Calculated properties

[HSE06] ordered AgBS1.5Se0.5 (#1), ordered P1 structure with 42% unlike-atom pairs: density = 5.110 g/cm³, mean distance to the nearest neighbour = 2.108 Å, lattice constant a = 5.474 Å, lattice constant b = 5.838 Å, lattice constant c = 9.927 Å
[HSE06] Cs3Rb2CuSbP (#160): density = 4.145 g/cm³, mean distance to the nearest neighbour = 3.163 Å, lattice constant a = 6.230 Å, lattice constant c = 28.10 Å, mean distance from the P site to its first shell of neighbours = 2.208 Å